Calculated properties

According to r2SCAN+U, monoclinic SnMn4O8 in C2/m has an average Mn Bader charge of 1.81 e, an average Sn Bader charge of 2.54 e and an average O Bader charge of -1.22 e.
At the DFT-r2SCAN level, monoclinic SnSmF7 in P21/c shows an average Sm Bader charge of 2.45 e, an average Sn Bader charge of 2.88 e and an average F Bader charge of -0.76 e.
According to DFT-r2SCAN, monoclinic Pd2Mg2Sc in C2/m has an average Sc Bader charge of 1.50 e, an average Mg Bader charge of 1.47 e and an average Pd Bader charge of -2.22 e.
At the r2SCAN+rVV10 level, monoclinic ULaRb2Se4 in P2/m shows an average Rb Bader charge of 0.79 e, an average La Bader charge of 1.84 e, an average U Bader charge of 1.86 e and an average Se Bader charge of -1.32 e.
At the DFT-r2SCAN level, hexagonal Tb5Ge3C in P63/mcm shows an average Tb Bader charge of 1.52 e, an average Ge Bader charge of -1.86 e and an average C Bader charge of -2.01 e.
According to DFT-r2SCAN, orthorhombic Al5Ag6Mg in Cmmm has an average Mg Bader charge of 1.59 e, an average Ag Bader charge of -0.85 e and an average Al Bader charge of 0.71 e.
At the DFT-r2SCAN level, Ba6O5Se in C2/m shows an average Ba Bader charge of 1.47 e, an average O Bader charge of -1.48 e and an average Se Bader charge of -1.40 e.
According to DFT-r2SCAN, cubic Zn2PtMg in Fm-3m has an average Mg Bader charge of 1.62 e, an average Pt Bader charge of -1.66 e and an average Zn Bader charge of 0.02 e.
According to r2SCAN+rVV10, monoclinic InBaRbAs2 in C2/m has an average Rb Bader charge of 0.73 e, an average Ba Bader charge of 1.28 e, an average In Bader charge of 0.65 e and an average As Bader charge of -1.33 e.
According to DFT-r2SCAN, tetragonal Ag2CaAs2 in I4/mmm has an average Ca Bader charge of 1.47 e, an average Ag Bader charge of 0.01 e and an average As Bader charge of -0.75 e.
At the r2SCAN+rVV10 level, GdOBr in P4/nmm shows an average Gd Bader charge of 2.10 e, an average O Bader charge of -1.35 e and an average Br Bader charge of -0.75 e.
According to DFT-r2SCAN, trigonal Zn7AuPt2 in P3m1 has an average Pt Bader charge of -1.17 e, an average Au Bader charge of -0.94 e and an average Zn Bader charge of 0.47 e.
According to DFT-r2SCAN, orthorhombic Au6Cu5Ge in Cmmm has an average Cu Bader charge of 0.37 e, an average Au Bader charge of -0.39 e and an average Ge Bader charge of 0.46 e.
At the DFT-r2SCAN level, tetragonal ordered LaOBr0.25Cl0.75 in P4mm shows an average La Bader charge of 2.12 e, an average O Bader charge of -1.34 e, an average Br Bader charge of -0.75 e and an average Cl Bader charge of -0.79 e.
At the DFT-r2SCAN level, Mg5Au3 in P63/mcm shows an average Mg Bader charge of 1.55 e and an average Au Bader charge of -2.58 e.
According to r2SCAN+rVV10, orthorhombic SnZrS4 in Pmn21 has an average Zr Bader charge of 2.22 e, an average Sn Bader charge of 1.70 e and an average S Bader charge of -0.98 e.
According to DFT-r2SCAN, Ti4CuC2 in Cmcm has an average Ti Bader charge of 1.44 e, an average Cu Bader charge of -1.66 e and an average C Bader charge of -2.05 e.
According to r2SCAN+rVV10, La6GeAs2Te3 in C2/m has an average La Bader charge of 1.59 e, an average Ge Bader charge of -1.91 e, an average As Bader charge of -1.78 e and an average Te Bader charge of -1.34 e.
At the r2SCAN+U level, monoclinic PuNpO5 in C2/c shows an average Np Bader charge of 2.73 e, an average Pu Bader charge of 2.62 e and an average O Bader charge of -1.07 e.
According to r2SCAN+rVV10, monoclinic MnTeSe4 in C2/m has an average Mn Bader charge of 1.16 e, an average Te Bader charge of 0.89 e and an average Se Bader charge of -0.51 e.
According to DFT-r2SCAN, monoclinic Al2La2Ge3 in C2/m has an average La Bader charge of 1.45 e, an average Al Bader charge of 1.53 e and an average Ge Bader charge of -1.98 e.
According to DFT-r2SCAN, Ba5Ni2 in C2/c has an average Ba Bader charge of 0.68 e and an average Ni Bader charge of -1.69 e.
According to r2SCAN+U, YMnCrO6 in P-31c has an average Y Bader charge of 2.35 e, an average Mn Bader charge of 2.03 e, an average Cr Bader charge of 2.22 e and an average O Bader charge of -1.10 e.
At the r2SCAN+rVV10 level, orthorhombic TaCsS3 in Pnma shows an average Cs Bader charge of 0.84 e, an average Ta Bader charge of 2.11 e and an average S Bader charge of -0.98 e.
According to DFT-r2SCAN, LaNi2Ag3 in P6/mmm has an average La Bader charge of 1.52 e, an average Ni Bader charge of -0.25 e and an average Ag Bader charge of -0.34 e.
At the r2SCAN+rVV10 level, orthorhombic ordered SnTe0.5Se0.5 in Pmc21 shows an average Sn Bader charge of 0.76 e, an average Te Bader charge of -0.66 e and an average Se Bader charge of -0.86 e.
At the r2SCAN+U level, monoclinic PtCuLa2O6 in P21/c shows an average La Bader charge of 2.17 e, an average Cu Bader charge of 1.24 e, an average Pt Bader charge of 1.51 e and an average O Bader charge of -1.18 e.
At the DFT-r2SCAN level, CrMnFe in P3m1 shows an average Cr Bader charge of 0.24 e, an average Mn Bader charge of 0.02 e and an average Fe Bader charge of -0.26 e.
At the DFT-r2SCAN level, tetragonal Ga4Pt4Pd5 in I4/m shows an average Pd Bader charge of -0.25 e, an average Pt Bader charge of -0.49 e and an average Ga Bader charge of 0.80 e.
At the DFT-r2SCAN level, alpha-lead(II) fluoride in Pnma shows an average Pb Bader charge of 1.61 e and an average F Bader charge of -0.80 e.
According to DFT-r2SCAN, monoclinic Zn2P2O7 (zinc diphosphate) in C2 has an average Zn Bader charge of 1.42 e, an average P Bader charge of 3.88 e and an average O Bader charge of -1.51 e.
According to DFT-r2SCAN, β-yttrium trifluoride has an average Y Bader charge of 2.43 e and an average F Bader charge of -0.81 e.